Calculated properties

When the BaGe0.75Sn0.25O3/Y0.5La0.5ScO3 interface on a (001) Y0.5La0.5ScO3 substrate is calculated with a dielectric-dependent hybrid+SOC, the hole barrier from the first layer into the second is 0.027 eV, the calculated first layer's gap is 1.583 eV and the calculated second layer's gap is 6.313 eV.